{"formula": "TlTaF6", "sg": "R-3", "xc": "rev-vdW-DF2", "formation enthalpy [eV atom⁻¹]": -3.02}
{"formula": "AlAuS2", "sg": "I4/mcm", "xc": "PET-OMat-S (machine-learned potential)", "formation enthalpy [eV atom⁻¹]": -0.55}
{"formula": "BaSiF", "sg": "R-3m", "xc": "SevenNet-l3i5 (machine-learned potential)", "formation enthalpy [eV atom⁻¹]": -2.06}
{"formula": "Cl4CsLi3", "sg": "Cmmm", "xc": "MACE-MPA-0 (machine-learned potential)", "formation enthalpy [eV atom⁻¹]": -1.76}
{"formula": "Be2O4Pd", "sg": "Cmmm", "xc": "SCAN+rVV10", "formation enthalpy [eV atom⁻¹]": -1.51}
{"formula": "H2HfTe", "sg": "Pmn21", "xc": "HSE06", "formation enthalpy [eV atom⁻¹]": -0.62}
{"formula": "CuGaMo4", "sg": "I422", "xc": "PBEsol", "formation enthalpy [eV atom⁻¹]": 0.14}
{"formula": "Hf3S3Se2Te", "sg": "P3m1", "xc": "r2SCAN+D3(BJ)", "formation enthalpy [eV atom⁻¹]": -1.61}